[PBE0] Zr2S3OI4 (space group P1) (remark: doubtful: it includes the strain energy of another functional's geometry): energy of mixing from ZrS2I2 and ZrO2I2 in the P-1 structure = -29.80 meV/atom